PET-OMat-S (machine-learned potential) gives In4SbP3 (P-43m) (+1.6% (001) biaxial strain) an elastic strain energy of 3.268 meV atom⁻¹ and an avg. in-plane stress (+ = tension) of 1.110 GPa.